{"formula": "Ba2Au3InGe4", "sg": "P-4m2", "xc": "DFT (r2SCAN)", "elastic constant (C11) [GPa]": 102, "elastic constant (C12) [GPa]": 49.8, "elastic constant (C13) [GPa]": 54.5, "elastic constant (C33) [GPa]": 109, "elastic constant (C44) [GPa]": 31.0, "elastic constant (C66) [GPa]": 27.6}
{"formula": "K3S6Sr2U", "sg": "C2/m, #12", "xc": "r2SCAN+rVV10", "elastic constant (C46) [GPa]": 7.5}
{"formula": "PdPt4Y", "sg": "F-43m, #216", "xc": "DFT (r2SCAN)", "elastic constant (C11) [GPa]": 282, "elastic constant (C12) [GPa]": 151, "elastic constant (C44) [GPa]": 91.9}
{"formula": "Ge4Rh6Sm", "sg": "P-6m2, #187", "xc": "DFT (r2SCAN)", "elastic constant (C11) [GPa]": 302, "elastic constant (C12) [GPa]": 133, "elastic constant (C13) [GPa]": 154, "elastic constant (C33) [GPa]": 277, "elastic constant (C44) [GPa]": 96.4}